First-principles data

## initially bare InP(110), after adsorbing 20.4 F per nm², 1.47 nm² cell
r2SCAN+rVV10 results
remark: a rebuilt layer, which a real surface needn't reach; this method missed its lab check on level shifts
vacuum-referenced VBM of the slab's upper half: -6.95 eV
conduction band minimum of the slab's upper half relative to vacuum: -5.02 eV

## reconstructed hydroxylated tetragonal SrTiO₃(001) with SrO termination, μ2-OH bridging two Sr plus lattice OH, after substitution of 1.7 OH/nm² by Cl, 1.21 nm^2 surface supercell
HSE06//r2SCAN+rVV10 results
vacuum-referenced VBM of the slab's upper half: -7.06 eV
conduction band minimum of the slab's upper half relative to vacuum: -3.38 eV